First-principles data

formula; case; theory; remark; min E_seg vs. substitutional solute in bulk Al₃Sc (E_seg < 0: segregation favored) [eV]
Cu at an Al site of the [11̄0] Σ3 (112) symmetric tilt grain boundary in ordered L1_2 Al₃Sc; one solute per 1.64 nm² of boundary area; r2SCAN meta-GGA; not checked against measurements; -0.03